ZrAlN₂(101̄0) slab (P3̄m1, trigonal), film thickness 10.4 Å by PBE -> vacuum work function 3.31 eV
TiRhCoAl(110) slab (P4mm, tetragonal), film thickness 6.4 Å by r²SCAN -> vacuum work function 4.72 eV